Calculated properties

r²SCAN+U+rVV10 run on CaNiSi2O6 (C2/c) finished: modulus of rigidity (G) = 72 GPa, modulus of elasticity = 183 GPa